DFT results

1. ordered Ga0.875Al0.125P [F-43m], Cu on the Ga site: the study of a defect (r²SCAN, against HSE06's band edges, with one trapped carrier's self-interaction removed) defect formation energy for a midgap Fermi level, minimized over the allowed atomic chemical potentials 0.91 eV, E_form (lowest-energy defect site, midgap EF, growth conditions favouring the defect) 0.91 eV
2. AgP15 [P-1], Ir on the P site: the study of a defect (r²SCAN+rVV10, against HSE06's band edges) defect formation energy for a midgap Fermi level, minimized over the allowed atomic chemical potentials 3.76 eV
3. Ti2Sn3O10 [Cmm2], Cr on Ti's site: the study of a defect (r²SCAN, against HSE06's band edges) defect formation energy for a midgap Fermi level, minimized over the allowed atomic chemical potentials 0.28 eV
4. Sc2O3 [R-3c], Ag in an interstitial position: the study of a defect (r²SCAN, against HSE06's band edges) defect formation energy for a midgap Fermi level, minimized over the allowed atomic chemical potentials 4.39 eV, silver interstitial defect formation energy relative to the pure element, with the Fermi level at midgap 4.39 eV